First-principles data

Calculations on Al<sub>3</sub>GaN<sub>4</sub> (space group Cm) with r²SCAN yield a polycrystalline longitudinal elastic wave velocity v<sub>l</sub> of 9.690 km/s, a transverse wave speed c<sub>T</sub> in a polycrystalline solid of 5.622 km/s and a Debye temperature from elastic constants of 844.2 K. Calculations on MoNb<sub>3</sub>V<sub>8</sub> (space group P-4m2) with PBEsol yield a polycrystalline longitudinal elastic wave velocity v<sub>l</sub> of 6.037 km/s, a transverse wave speed c<sub>T</sub> in a polycrystalline solid of 2.542 km/s and a Debye temperature from elastic constants of 350.8 K. With PET-OMAD-S (machine-learned potential), we obtain for HfLiRhSn (space group F-43m) a polycrystalline longitudinal elastic wave velocity v<sub>l</sub> of 4.510 km/s, a transverse wave speed c<sub>T</sub> in a polycrystalline solid of 2.414 km/s and a Debye temperature from elastic constants of 317.2 K. With PBEsol, we obtain for AgLa<sub>2</sub>Zn<sub>3</sub> (space group Cm) a polycrystalline longitudinal elastic wave velocity v<sub>l</sub> of 3.445 km/s, a transverse wave speed c<sub>T</sub> in a polycrystalline solid of 1.565 km/s and a Debye temperature from elastic constants of 187.9 K. With HSE06, we obtain for TiOs2Ge (space group Fm-3m) a polycrystalline longitudinal elastic wave velocity v<sub>l</sub> of 5.759 km/s, a transverse wave speed c<sub>T</sub> in a polycrystalline solid of 3.189 km/s and a Debye temperature from elastic constants of 439.5 K. With PET-OMat-S (machine-learned potential), we obtain for WFeCoSi (space group F-43m) a polycrystalline longitudinal elastic wave velocity v<sub>l</sub> of 5.476 km/s, a transverse wave speed c<sub>T</sub> in a polycrystalline solid of 2.391 km/s and a Debye temperature from elastic constants of 348.2 K. With PBEsol, we obtain for CoIr<sub>3</sub>La<sub>2</sub>Ti<sub>4</sub> (space group Amm2) a polycrystalline longitudinal elastic wave velocity v<sub>l</sub> of 4.327 km/s, a transverse wave speed c<sub>T</sub> in a polycrystalline solid of 1.844 km/s and a Debye temperature from elastic constants of 232.8 K. With PET-OMAD-S (machine-learned potential), we obtain for D03 LaMg<sub>3</sub> a polycrystalline longitudinal elastic wave velocity v<sub>l</sub> of 4.129 km/s, a transverse wave speed c<sub>T</sub> in a polycrystalline solid of 2.263 km/s and a Debye temperature from elastic constants of 253.6 K. Calculations on Al<sub>5</sub>As<sub>3</sub>Sb<sub>2</sub> (space group Imm2) with PBEsol yield a polycrystalline longitudinal elastic wave velocity v<sub>l</sub> of 5.254 km/s, a transverse wave speed c<sub>T</sub> in a polycrystalline solid of 2.947 km/s and a Debye temperature from elastic constants of 332.6 K. With GFN1-xTB (tight binding), we obtain for AsB<sub>3</sub>N<sub>2</sub> (space group C222) a polycrystalline longitudinal elastic wave velocity v<sub>l</sub> of 10.78 km/s, a transverse wave speed c<sub>T</sub> in a polycrystalline solid of 6.650 km/s and a Debye temperature from elastic constants of 1080 K. Calculations on BiCu<sub>3</sub>Se<sub>4</sub> (space group P-43m) with PET-OMat-S (machine-learned potential) yield a polycrystalline longitudinal elastic wave velocity v<sub>l</sub> of 3.415 km/s, a transverse wave speed c<sub>T</sub> in a polycrystalline solid of 1.309 km/s and a Debye temperature from elastic constants of 153.4 K. Calculations on Pd<sub>7</sub>Zn (space group Fm-3m) with PET-OMAD-S (machine-learned potential) yield a polycrystalline longitudinal elastic wave velocity v<sub>l</sub> of 4.577 km/s, a transverse wave speed c<sub>T</sub> in a polycrystalline solid of 1.998 km/s and a Debye temperature from elastic constants of 276.4 K. With PET-MAD-S 1.6 (machine-learned potential), we obtain for Al<sub>3</sub>As<sub>2</sub>GaSb<sub>2</sub> (space group Pmm2) a polycrystalline longitudinal elastic wave velocity v<sub>l</sub> of 4.862 km/s, a transverse wave speed c<sub>T</sub> in a polycrystalline solid of 2.776 km/s and a Debye temperature from elastic constants of 309.9 K. With PBEsol, we obtain for CdLa<sub>2</sub>Si<sub>2</sub> (space group Immm) a polycrystalline longitudinal elastic wave velocity v<sub>l</sub> of 4.296 km/s, a transverse wave speed c<sub>T</sub> in a polycrystalline solid of 2.370 km/s and a Debye temperature from elastic constants of 273.2 K. Calculations on Ag<sub>5</sub>AuCa<sub>3</sub>Mg<sub>3</sub> (space group Cm) with PBEsol yield a polycrystalline longitudinal elastic wave velocity v<sub>l</sub> of 3.122 km/s, a transverse wave speed c<sub>T</sub> in a polycrystalline solid of 1.740 km/s and a Debye temperature from elastic constants of 206.2 K. Calculations on Al<sub>3</sub>Bi<sub>2</sub>GaP<sub>2</sub> (space group C2) with PBEsol yield a polycrystalline longitudinal elastic wave velocity v<sub>l</sub> of 4.518 km/s, a transverse wave speed c<sub>T</sub> in a polycrystalline solid of 2.530 km/s and a Debye temperature from elastic constants of 285.4 K. With PBEsol, we obtain for HgMg<sub>3</sub>Se<sub>4</sub> (space group P-43m) a polycrystalline longitudinal elastic wave velocity v<sub>l</sub> of 3.860 km/s, a transverse wave speed c<sub>T</sub> in a polycrystalline solid of 1.791 km/s and a Debye temperature from elastic constants of 200.7 K. Calculations on Ag<sub>3</sub>CuNb<sub>2</sub> (space group P-6m2) with HSE06 yield a polycrystalline longitudinal elastic wave velocity v<sub>l</sub> of 4.881 km/s, a transverse wave speed c<sub>T</sub> in a polycrystalline solid of 2.657 km/s and a Debye temperature from elastic constants of 347.7 K. With PBEsol, we obtain for AsGa<sub>2</sub>In<sub>2</sub>Sb<sub>3</sub> (space group C2) a polycrystalline longitudinal elastic wave velocity v<sub>l</sub> of 3.892 km/s, a transverse wave speed c<sub>T</sub> in a polycrystalline solid of 2.171 km/s and a Debye temperature from elastic constants of 232.1 K. Calculations on CuNNb<sub>3</sub> (space group Pm-3m) with MACE-MPA-0 (machine-learned potential) yield a polycrystalline longitudinal elastic wave velocity v<sub>l</sub> of 6.350 km/s, a transverse wave speed c<sub>T</sub> in a polycrystalline solid of 2.791 km/s and a Debye temperature from elastic constants of 381.5 K. With r²SCAN, we obtain for S<sub>2</sub>ScY (space group P4/mmm) a polycrystalline longitudinal elastic wave velocity v<sub>l</sub> of 6.369 km/s, a transverse wave speed c<sub>T</sub> in a polycrystalline solid of 3.512 km/s and a Debye temperature from elastic constants of 432.2 K. Calculations on CdInIr<sub>4</sub>Si<sub>2</sub>Sr<sub>4</sub> (space group I4mm) with PBEsol yield a polycrystalline longitudinal elastic wave velocity v<sub>l</sub> of 3.471 km/s, a transverse wave speed c<sub>T</sub> in a polycrystalline solid of 2.069 km/s and a Debye temperature from elastic constants of 237.5 K. With PBEsol, we obtain for Hf3Zn (space group Pm-3m) a polycrystalline longitudinal elastic wave velocity v<sub>l</sub> of 3.818 km/s, a transverse wave speed c<sub>T</sub> in a polycrystalline solid of 2.103 km/s and a Debye temperature from elastic constants of 260.7 K. With PBEsol, we obtain for O<sub>3</sub>Ti<sub>5</sub>Zr (space group P31m) a polycrystalline longitudinal elastic wave velocity v<sub>l</sub> of 7.679 km/s, a transverse wave speed c<sub>T</sub> in a polycrystalline solid of 4.312 km/s and a Debye temperature from elastic constants of 614.4 K. Calculations on AgCuHgI<sub>4</sub> (space group I-4) with GFN1-xTB (tight binding) yield a polycrystalline longitudinal elastic wave velocity v<sub>l</sub> of 2.072 km/s, a transverse wave speed c<sub>T</sub> in a polycrystalline solid of 1.205 km/s and a Debye temperature from elastic constants of 121.0 K. With PET-OMAD-S (machine-learned potential), we obtain for MgSc3C (space group Pm-3m) a polycrystalline longitudinal elastic wave velocity v<sub>l</sub> of 7.323 km/s, a transverse wave speed c<sub>T</sub> in a polycrystalline solid of 4.383 km/s and a Debye temperature from elastic constants of 542.7 K. With SG4, we obtain for BeZnS2 (space group Pmc21) a polycrystalline longitudinal elastic wave velocity v<sub>l</sub> of 6.503 km/s, a transverse wave speed c<sub>T</sub> in a polycrystalline solid of 3.591 km/s and a Debye temperature from elastic constants of 468.2 K. Calculations on AgCo<sub>2</sub>Ru (space group P3m1) with PBEsol yield a polycrystalline longitudinal elastic wave velocity v<sub>l</sub> of 5.474 km/s, a transverse wave speed c<sub>T</sub> in a polycrystalline solid of 2.774 km/s and a Debye temperature from elastic constants of 395.5 K. Calculations on CsKSe (space group F-43m) with PET-OMat-S+D3(BJ) (machine-learned potential) yield a polycrystalline longitudinal elastic wave velocity v<sub>l</sub> of 2.573 km/s, a transverse wave speed c<sub>T</sub> in a polycrystalline solid of 1.226 km/s and a Debye temperature from elastic constants of 116.7 K. With PET-OMat-S (machine-learned potential), we obtain for GeIrLiZr (space group F-43m) a polycrystalline longitudinal elastic wave velocity v<sub>l</sub> of 4.943 km/s, a transverse wave speed c<sub>T</sub> in a polycrystalline solid of 2.641 km/s and a Debye temperature from elastic constants of 352.2 K. With r²SCAN, we obtain for Ba3SrMg4 (space group Im-3m) a polycrystalline longitudinal elastic wave velocity v<sub>l</sub> of 3.230 km/s, a transverse wave speed c<sub>T</sub> in a polycrystalline solid of 1.877 km/s and a Debye temperature from elastic constants of 180.3 K. With PBEsol, we obtain for AsB<sub>2</sub>P (space group Cm) a polycrystalline longitudinal elastic wave velocity v<sub>l</sub> of 9.089 km/s, a transverse wave speed c<sub>T</sub> in a polycrystalline solid of 5.862 km/s and a Debye temperature from elastic constants of 824.4 K.